Computed values

monoclinic Cd2OBrF (C2/m) by r2SCAN meta-GGA => formation energy -1.5 eV per atom
Cr3FeAs4 (P2/m) by r2SCAN meta-GGA => formation energy -0.3 eV per atom
tetragonal CuPt3Sr2Ge4 (P-4m2) by r2SCAN meta-GGA => formation energy -0.7 eV per atom
cubic RhRuCrSi (F-43m) by r2SCAN meta-GGA => formation energy -0.5 eV per atom
rhombohedral Cu2CsSbCl6 (R-3) by r²SCAN+rVV10 => formation energy -1.1 eV per atom
LaCuTa2O7Cl (P4/mmm) by r2SCAN meta-GGA => formation energy -2.8 eV per atom
orthorhombic IrLa3Sr (Imma) by r2SCAN meta-GGA => formation energy -0.4 eV per atom
cubic Al2PtNi (Fm-3m) by r2SCAN meta-GGA => formation energy -0.9 eV per atom
BaBeS2 (Ama2) by r2SCAN meta-GGA => formation energy -1.7 eV per atom
tetragonal BiAuAg2 (P4/mmm) by r2SCAN meta-GGA => formation energy 0.1 eV per atom
monoclinic Pt4Ir2W (C2/m) by r2SCAN meta-GGA => formation energy -0.2 eV per atom
monoclinic Sr2K2TeO6 (C2/m) by r2SCAN meta-GGA => formation energy -2.1 eV per atom
orthorhombic RbYSe2O6 (Pnma) by r2SCAN meta-GGA => formation energy -1.9 eV per atom
Ta2Ni3Al (P63/mmc) by r2SCAN meta-GGA => formation energy -0.4 eV per atom
HoRh (Pm-3m) by r2SCAN meta-GGA => formation energy -1.0 eV per atom; vs experiment: formation enthalpy -174 kJ/mol (298 K, high temperature calorimetry)
orthorhombic InMgErS4 (Imma) by r2SCAN meta-GGA => formation energy -1.6 eV per atom